Within r2SCAN+rVV10, the ZnAl2Te4 (001) (I-4)/GeO2 (110) (P42/mnm) interface, fit 2 is found to have a work of separation per unit area of 0.531 J/m2, a minimum interfacial distance of 1.87 Å and an interface dipole of 0.223 eV. Within r2SCAN+rVV10, the MgS (100) (Fm-3m)/InP (100) (F-43m) interface is found to have a work of separation per unit area of 0.447 J/m2, a minimum interfacial distance of 2.68 Å and an interface dipole of -0.701 eV. Within r2SCAN+rVV10, the Au (100) (Fm-3m)/Rb2HgO2 (001) (I4/mmm) interface, fit 2 (remark: this method failed a lab check: work of separation) is found to have a work of separation per unit area of 0.409 J/m2. Pm-3m TlBr(110) on P63/mmc WSe2(0001) was studied in r2SCAN+rVV10, where its work of separation per unit area equals 0.309 J/m2, its minimum interfacial distance equals 3.50 Å and its interface dipole equals 0.123 eV. Within DFT (r2SCAN), Mn in Cu at 750 K is found to have a ΔG_seg (bulk → GB) of -0.238 eV, a solute segregation energy at the strongest trapping site of -0.346 eV and a volume change per dissolved impurity atom of 3.48 Å3. Within DFT (r2SCAN), NaNiSbO4 [Imma] (remark: the crystal is unstable) is found to have an energy liberated by reaction with solid Al of 5.54 eV per Al atom. Within r2SCAN+rVV10, the Ag2SiO3 (011) (P212121)/CoF2 (100) (P42/mnm) interface, fit 2 is found to have a work of separation per unit area of 0.916 J/m2, a minimum interfacial distance of 1.99 Å and an interface dipole of -0.536 eV. the MgI2 (0001) (P-3m1)/SrO (100) (Fm-3m) interface was studied in r2SCAN+rVV10, where its work of separation per unit area equals 0.252 J/m2, its minimum interfacial distance equals 3.57 Å and its interface dipole equals -0.147 eV. Zn (0001) (P63/mmc)/Sb2AsS2 (20-1) (C2/m) was studied in r2SCAN+rVV10 with HSE06 band edges (remark: this method failed a lab check: a barrier's change between two metals on one substrate), where its n-type Schottky barrier height equals 0.292 eV and its p-type Schottky barrier height equals 0.314 eV. the ScNi2 (111) (Fd-3m)/Cu (100) (Fm-3m) interface, fit 4 was studied in r2SCAN+rVV10, where its work of separation per unit area equals 3.59 J/m2, its minimum interfacial distance equals 2.26 Å and its contact potential difference Φ(ScNi2) − Φ(Cu) equals 0.112 eV. Within r2SCAN+rVV10, the BaMgF4 (010) (Cmc21)/MgO (100) (Fm-3m) interface is found to have a work of separation per unit area of 0.703 J/m2, a minimum interfacial distance of 2.04 Å and an interface dipole of -0.261 eV. Within r2SCAN+rVV10, R-3m Sr2NI(10-14) on F-43m ZnTe(110) is found to have a work of separation per unit area of 0.526 J/m2, a minimum interfacial distance of 1.88 Å and an interface dipole of -1.38 eV. Fm-3m Pt(111) on R-3m RbDyS2(10-14) was studied in r2SCAN+rVV10, where its minimum interfacial distance equals 2.35 Å and its interface dipole equals 2.45 eV. Within r2SCAN+rVV10, the YSi2 (101) (I41/amd)/YCo5 (10-10) (P6/mmm) interface is found to have a work of separation per unit area of 3.53 J/m2, a minimum interfacial distance of 2.23 Å and a contact potential difference Φ(YSi2) − Φ(YCo5) of -0.108 eV. Within r2SCAN+rVV10, the RhTe (10-10) (P63/mmc)/Ca3SiO (100) (Pnma) interface is found to have a minimum interfacial distance of 2.72 Å and an interface dipole of 2.62 eV. the Pt (100)/SnS monolayer junction was studied in r2SCAN+rVV10 (remark: the sheet didn't stay whole), where its unrelaxed interfacial cleavage energy equals 2.44 J/m2, its interfacial spacing equals 2.14 Å, its contact work function equals 5.81 eV and its vacuum level (VL) shift due to the added sheet equals -1.67 eV. P21/c ZrO2(111) on P31c Ge3N4(10-10) was studied in r2SCAN+rVV10 with HSE06 band edges, where its ΔEv (ZrO2 relative to Ge3N4) equals -1.94 eV and its ΔEc (ZrO2 relative to Ge3N4) equals -0.558 eV. Within hybrid DFT (HSE06), ThTaN3 [Pnma] is found to have a calculated smallest direct gap of 1.53 eV. Within HSE06 with spin–orbit coupling, a GaP0.5625As0.4375/GaAs heterostructure grown on GaAs(001) is found to have a ΔEc (GaAs relative to GaP0.5625As0.4375) of -0.255 eV, a ΔEv (GaP0.5625As0.4375 relative to GaAs) of -0.152 eV, a calculated bandgap of GaP0.5625As0.4375 of 1.71 eV and a calculated bandgap of GaAs of 1.30 eV. Within r2SCAN+rVV10 with HSE06 band edges, Pt (111) (Fm-3m)/SrCaSn (001) (Pnma) (remark: this method failed a lab check: a barrier's change between two metals on one substrate) is found to have an n-type Schottky barrier height of 0.670 eV and a p-type Schottky barrier height of -0.0506 eV. MoSeS/MoTe2 bilayer was studied in r2SCAN+rVV10 with HSE06 band edges (remark: this method failed a lab check: barrier for holes), where its ΔEv (MoTe2 relative to MoSeS) equals 1.14 eV. SrSnO3/LaScO3 on PbTiO3(001) was studied in a dielectric-dependent hybrid with spin–orbit coupling, where its ΔEv (SrSnO3 relative to LaScO3) equals -0.884 eV, its calculated bandgap of SrSnO3 equals 4.63 eV and its calculated bandgap of LaScO3 equals 6.21 eV. Within r2SCAN+rVV10 with HSE06 band edges, F-43m BeTe(110) on I4/mmm Bi2O2Se(103) is found to have a ΔEv (BeTe relative to Bi2O2Se) of 1.07 eV and a ΔEc (BeTe relative to Bi2O2Se) of 2.50 eV. Within r2SCAN+rVV10, the NiB (010) (Cmcm)/Dy2O3 (110) (Ia-3) interface (remark: this method failed a lab check: work of separation) is found to have a work of separation per unit area of 1.17 J/m2.